Simulation summary

DFT (r2SCAN) run on cobalt tantalum oxide CoTaO₄ in No. 109 finished: static permittivity = 25.1
DD-r²SCANH with spin-orbit coupling run on matlockite-type PbIF finished: calculated band gap = 2.75 eV
r²SCAN+rVV10 run on Pb₂OBr₂ in No. 72 finished: volume = 27.5 Å³/atom
r²SCAN+rVV10, averaged at 300 K run on AgI in Cmcm finished: mean hole mass = 0.55 mₑ